Computed values

BiCoPtO6 [P-31c, no. 163] by r2SCAN+U -> bulk modulus 136 GPa
CoFeO(PO4) [Pnma] by r2SCAN+U -> bulk modulus 152 GPa
Y6As5 [C2/m, no. 12] by r2SCAN+rVV10 -> bulk modulus 73 GPa
tetragonal lanthanum oxychloride by r²SCAN -> bulk modulus 76 GPa
CsHSeO4 [P21/c] by r²SCAN -> bulk modulus 16 GPa
TiCu2P2 [P-3m1, no. 164] by r²SCAN -> bulk modulus 139 GPa
magnesium hexafluorostannate (MgSnF6) [R-3, no. 148] by r²SCAN -> bulk modulus 22 GPa
La2Au5Al5 [Pmmm, no. 47] by r²SCAN -> bulk modulus 110 GPa
Er5Mo2O12 [C2] by r2SCAN+U -> bulk modulus 175 GPa
Mn14FeCo [P4/mmm] by r²SCAN -> bulk modulus 72 GPa
YCuSnS3 [Ama2, no. 40] by r²SCAN -> bulk modulus 43 GPa
Sr2Pd4SnAs3 [P-4m2, no. 115] by r²SCAN -> bulk modulus 91 GPa
HfIr2Pd [P4/mmm, no. 123] by r²SCAN -> bulk modulus 263 GPa
La2NiPtP2 [P-6m2, no. 187] by r²SCAN -> bulk modulus 118 GPa
Ti3Rh2In3 [P-62m, no. 189] by r²SCAN -> bulk modulus 136 GPa
LaMg5P4 [P-3m1, no. 164] by r²SCAN -> bulk modulus 69 GPa
CuMgZn2Se4 [I-42m, no. 121] by r²SCAN -> bulk modulus 61 GPa
FeNi2 [I4/mmm] by r²SCAN -> bulk modulus 204 GPa
La2ScAl2 [P4/mbm, no. 127] by r²SCAN -> bulk modulus 50 GPa
BaCaRu2Ge2 [P4mm, no. 99] by r²SCAN -> bulk modulus 44 GPa
NbIr5Ga4 [P4/mmm, no. 123] by r²SCAN -> bulk modulus 256 GPa
Pd6AuSb [P-6m2, no. 187] by r²SCAN -> bulk modulus 170 GPa
MoSn2 [P6222] by r²SCAN -> bulk modulus 126 GPa
Y2Mn2C3 [C2/m, no. 12] by r²SCAN -> bulk modulus 135 GPa